Calculated properties

With r2SCAN ΔSCF, we obtain for a Hf atom (bonded to 7 O at 2.01 to 2.23 Å; 3.4 Å from the defect's centre; 3.7 Å into the monoclinic HfO2(010) from the electrode's outer plane) at La on Hf's site (3.0 Å into the monoclinic HfO2(010) from the electrode's outer plane) in a stack of monoclinic HfO2(010) between TiN(001) electrodes with 7.5 more O per nm² (remark: atoms' shifts narrowly missed their lab check; one small model of the interface; includes a wider rearrangement of the stack; the oxide's binding energies are probably too high) a Hf 4f XPS binding energy difference (solid vs. Fermi level minus gas-phase HfF4 vs. vacuum level) of -9.54 eV. Calculations on a Hf atom (bonded to 6 O at 2.01 to 2.16 Å; 3.4 Å into the amorphous HfO2 from the electrode's outer plane) in a stack of metal-insulator-metal stack (amorphous HfO2, W(110) electrodes, O excess of 6.2 atoms/nm²) with PBEsol ΔSCF on r2SCAN geometries (remark: atoms' shifts narrowly missed their lab check; one small model of the interface; the stack has a lower, rebuilt form; a final state screened by an electron from the metal, up to 1 eV under the poorly screened one; the oxide's binding energies are probably too high) yield a Hf 4f XPS binding energy difference (solid vs. Fermi level minus gas-phase HfF4 vs. vacuum level) of -8.34 eV.